Calculations on Zn2LiNaRb2O4 in #8 with DFT-HSE06 (remark: doubtful: it includes the strain energy of another functional's geometry) yield a formation energy referenced to the C2/m phases of RbLiZnO2 and RbNaZnO2 of 13.59 meV/atom.